Fe2CoNi (R3m), (11-20) surface, 7.4 Å film / LDA (remark: doubtful: it includes the strain energy of another functional's geometry) / surface energy σ 3.3 J m-2
PtRh$_{3}$ (P4/mmm, #123), (110) surface, 3.8 Å thick / GGA-PBEsol / surface energy σ 2.6 J m-2
AgScTe$_{2}$ (R3m, #160), (11-20) surface, 6.3 Å thick / GGA-PBEsol / surface energy σ 0.4 J m-2
AuCaSrZn (Amm2, #38), (010) surface, 8.6 Å thick / r²SCAN / surface energy σ 0.7 J m-2
Ti3GaC (P4/mbm), (100) surface, 11.6 Å film / HSE06 (remark: doubtful: it includes the strain energy of another functional's geometry) / surface energy σ 2.4 J m-2
NbAu (P4/mmm), (110) surface, 12.0 Å film / PET-OMat-S (machine-learned potential) / surface energy σ 1.7 J m-2
HfMg$_{2}$O$_{4}$ (C2/m, #12), (100) surface, 5.3 Å thick / r2SCAN+rVV10 (remark: doubtful: it includes the strain energy of another functional's geometry) / surface energy σ 1.0 J m-2
Fe$_{3}$Ir (Pmmn, #59), (100) surface, 4.0 Å thick / PBEsol+SOC / surface energy σ 2.8 J m-2